reaction Ir(EtCp)(cod)* + O* → Ir(cyclo[CCH2CH2CHCHCH2CH2CH])(EtCp)* + OH* on Ir(111), cod: 1,5-cyclooctadiene
functional: rev-vdW-DF2
remark: a lower path, on which other bonds change too, may exist
breaking C-H bond distance at the TS: 1.39 angstrom
d(H–O) at the transition state for the incipient bond: 1.37 angstrom
transition-state imaginary-mode wavenumber with immobile slab atoms, sign dropped: 1343 cm-1
net Bader charge of the adsorbate at the transition state: -0.34 e
ΔE_ZPE‡ for the forward reaction: -0.17 eV